Computed values

When the neutral complex [Bi(OH)3] in water (trigonal pyramidal, singlet) is calculated with B3LYP-D4/C-PCM with no outer waters, the shortest bond distance r(Bi–OH) is 2.138 Å and the largest Bi–O(hydroxido) bond distance is 2.149 Å.